Q: What does GGA-PBEsol give for Rh3Ni in Pm-3m?
A: The lowest Γ-point phonon frequency excluding acoustic modes (imaginary reported as negative) is 166.4 cm⁻¹.